Simulation summary

[PBEsol] Cu2KNaS2 (space group Pmma), ordered, space group Cm, 57% unlike pairs (remark: doubtful: it relaxed to a cell whose proportions differ from the given one's by over 8%): heat of formation = -0.7 eV atom⁻¹
[r2SCAN] orpiment (As2S3) (remark: doubtful: it includes the strain energy of another functional's geometry): heat of formation = -0.2 eV atom⁻¹ [expt.: formation enthalpy = -85.8 kJ/mol (α, orpiment, 298.15 K)]